DFT results

NbCrN [P4/nmm], (101) surface, 11.1 Å film
functional: vdW-DF-cx
density of states within about 0.2 eV of the Fermi level: 0.557 states/eV per atom

Co$_{3}$Zn [P$\bar{6}$m2]
functional: HSE12s
remark: doubtful: the cells may be in different spin or electronic states, so their differences needn't come from the stated change
density of states within about 0.2 eV of the Fermi level: 0.332 states/eV per atom
spin polarisation near the Fermi level: -45.84 %
largest spin moment on one atom: 2.296 μB

La$_{3}$FeAl$_{3}$Si$_{2}$ [P$\bar{6}$2m]
functional: vdW-DF3-opt1
density of states within about 0.2 eV of the Fermi level: 0.591 states/eV per atom

Ti$_{2}$Al(10$\bar{1}$0) surface [P6$_{3}$/mmc], 3.9 Å thick film
functional: PBEsol
density of states within about 0.2 eV of the Fermi level: 2.213 states/eV per atom

CaYZn$_{4}$(100) surface [Immm], 6.6 Å thick film
functional: r2SCAN
density of states within about 0.2 eV of the Fermi level: 0.754 states/eV per atom

Ti$_{3}$Mo$_{5}$ [C2/m]
functional: r2SCAN
density of states within about 0.2 eV of the Fermi level: 1.009 states/eV per atom

CaPtAl(100) surface [Pnma], 10.6 Å thick film
functional: WC
remark: doubtful
density of states within about 0.2 eV of the Fermi level: 0.575 states/eV per atom

IrRh$_{3}$(100) surface [I4/mmm], 7.6 Å thick film
functional: rev-vdW-DF2
density of states within about 0.2 eV of the Fermi level: 1.822 states/eV per atom

Rh$_{3}$In [I4/mmm]
functional: LDA
density of states within about 0.2 eV of the Fermi level: 1.072 states/eV per atom
mean Fermi velocity: 1.888 10⁵ m/s

WSi [P4/nmm]
functional: mBEEF
density of states within about 0.2 eV of the Fermi level: 0.233 states/eV per atom
mean Fermi velocity: 4.795 10⁵ m/s

Ca3Mg2In3 [Immm]
functional: LDA
density of states within about 0.2 eV of the Fermi level: 0.440 states/eV per atom

PdNi$_{2}$B(010) surface [Cmcm], 8.3 Å thick film
functional: LDA
density of states within about 0.2 eV of the Fermi level: 0.695 states/eV per atom

Sr$_{3}$Cu$_{4}$Al$_{2}$ [C2/m]
functional: PBEsol
density of states within about 0.2 eV of the Fermi level: 0.543 states/eV per atom
shear modulus (Hill average): 24.84 GPa
Young's modulus (Hill average): 63.98 GPa
Poisson's ratio (Hill average): 0.288
longitudinal speed of sound in a polycrystal: 4.176 km/s
transverse speed of sound in a polycrystal: 2.279 km/s

MgYPd$_{4}$Sn$_{2}$(11$\bar{2}$0) surface [R$\bar{3}$m], 11.5 Å thick film
functional: r2SCAN
density of states within about 0.2 eV of the Fermi level: 0.437 states/eV per atom

Co4NiCu2 [R-3m]
functional: r2SCAN
density of states within about 0.2 eV of the Fermi level: 0.655 states/eV per atom
spin polarisation near the Fermi level: -55.75 %
largest spin moment on one atom: 1.848 μB

CrRh(100) surface [Cmmm], 5.7 Å thick film
functional: mBEEF
density of states within about 0.2 eV of the Fermi level: 1.043 states/eV per atom

Zr$_{3}$NbN$_{3}$(001) surface [Cmcm], 6.9 Å thick film
functional: r2SCAN
density of states within about 0.2 eV of the Fermi level: 0.546 states/eV per atom

FeSn, film with its surfaces parallel to the (10$\bar{1}$1) planes, thickness ~8 Å, In replacing the outermost Sn atoms
functional: r2SCAN
density of states within about 0.2 eV of the Fermi level: 0.514 states/eV per atom
spin polarisation near the Fermi level: -30.78 %
largest spin moment on one atom: 2.921 μB

Au$_{4}$In$_{2}$SnSb(100) surface [I4/mmm], 8.4 Å thick film
functional: HISS
remark: doubtful
density of states within about 0.2 eV of the Fermi level: 0.340 states/eV per atom

AgInBi(001) surface [Immm], 5.9 Å thick film
functional: HISS
density of states within about 0.2 eV of the Fermi level: 0.611 states/eV per atom

MgYPt$_{2}$Si$_{2}$(11$\bar{2}$0) surface [P$\bar{3}$m1], 6.3 Å thick film
functional: v2-sregTM
remark: doubtful
density of states within about 0.2 eV of the Fermi level: 0.583 states/eV per atom

PtPb$_{2}$(100) surface [I4/mcm], 10.5 Å thick film
functional: HISS+SOC
density of states within about 0.2 eV of the Fermi level: 0.463 states/eV per atom

Cu6Zn5Ge [P2/m], (001) surface, 6.4 Å film
functional: HSE06
remark: doubtful
density of states within about 0.2 eV of the Fermi level: 0.243 states/eV per atom

HfNb$_{3}$CN$_{2}$ [Imm2]
functional: PBEsol
density of states within about 0.2 eV of the Fermi level: 0.440 states/eV per atom
shear modulus (Hill average): 152.1 GPa
Young's modulus (Hill average): 383.7 GPa
Poisson's ratio (Hill average): 0.262
longitudinal speed of sound in a polycrystal: 6.996 km/s
transverse speed of sound in a polycrystal: 3.975 km/s

TiHfCN(110) surface [P4/mmm], 4.4 Å thick film
functional: optB88-vdW
density of states within about 0.2 eV of the Fermi level: 0.350 states/eV per atom

Pd$_{4}$Au$_{4}$Bi(100) surface [I4/mmm], 8.7 Å thick film
functional: vdW-DF-C09
density of states within about 0.2 eV of the Fermi level: 0.484 states/eV per atom

Hf$_{3}$PtCu$_{2}$Zn$_{3}$(10$\bar{1}$0) surface [P$\bar{6}$2m], 17.7 Å thick film
functional: GAM
density of states within about 0.2 eV of the Fermi level: 0.993 states/eV per atom

Mg$_{6}$Ir$_{2}$Rh(10$\bar{1}$0) surface [P$\bar{3}$m1], 7.8 Å thick film
functional: r2SCAN
density of states within about 0.2 eV of the Fermi level: 0.356 states/eV per atom

Sr$_{4}$ZnIn(110) surface [P4/mmm], 11.2 Å thick film
functional: PBEsol
density of states within about 0.2 eV of the Fermi level: 0.842 states/eV per atom

MgTiZn$_{2}$(110) surface [Fm$\bar{3}$m], 4.5 Å thick film
functional: HSE12
density of states within about 0.2 eV of the Fermi level: 0.560 states/eV per atom

Sr$_{2}$AuAl(11$\bar{2}$0) surface [R3m], 9.0 Å thick film
functional: r²SCAN+SOC
density of states within about 0.2 eV of the Fermi level: 0.886 states/eV per atom

MgPt$_{2}$Al(110) surface [P4/mmm], 6.1 Å thick film
functional: optB88-vdW
density of states within about 0.2 eV of the Fermi level: 0.428 states/eV per atom